DFT results

According to LAK on r2SCAN geometries, a Zn atom (neighbours O at 1.85, 1.86 and 2.00 Å; nearest metal Ga at 3.13 Å; 4.3 Å from the defect) at interstitial H (charge 0; as H on metal; nearest metals In at 1.8 Å, Ga at 3.0 Å, Ga at 3.6 Å, Zn at 3.6 Å and Zn at 4.3 Å) in amorphous InGaZnO4 of low density (4.75 g/cm³) (remark: a learned potential made the glass; the structure isn't a minimum in HSE06; this form is never the stable one in HSE06) has a Ns↑ − Ns↓ in the atom's PAW sphere of -0.003 electrons, a p component of the local spin magnetization in the PAW sphere of 0.002 electrons and a nd↑ − nd↓ in the atom's PAW sphere of 0.019 electrons.